transition-state theory on r2SCAN+rVV10 (no better than guessing on published processes) gives the initial uptake of (ethylcyclopentadienyl)(pyrrolyl)ruthenium after the inhibitor aniline (100 Pa; a layer with a one-molecule gap in each cell wherever it stays) on bare Ru(0001) versus methylated amorphous SiO2 (a model of SiOCH), with 2.8 Si-CH3 and 1.4 OH per nm² (precursor at 10 Pa) (remark: this method missed its lab check on sticking probabilities; first steps on ideal surfaces, not a film's selectivity; one patch of a glass that a learned potential made; the slab may have a lower form; this approach missed its lab check on selectivity; uptake on Ru(0001) may be too high; uptake on SiOCH is rough) a log10 uptake rate on Ru(0001) minus log10 uptake rate on SiOCH at 150 °C of 13.9, a log10 uptake rate on Ru(0001) minus log10 uptake rate on SiOCH at 250 °C of 11.4 and a log10 uptake rate on Ru(0001) minus log10 uptake rate on SiOCH at 350 °C of 9.7.